DFT results

We ran r2SCAN on Er2Mo2Si2C in C2/m and found that its volume per atom is 17.2 Å3/atom.
When Ag2Ga2SeS3 in C2 is calculated with a model fitted to full electron-phonon transport (PBEsol, on bands fitted to HSE06's, with spin-orbit coupling), the highest direction-averaged electron power factor (PF), modelled by a fit to full matrix elements is 5.9 μW/(cm K²).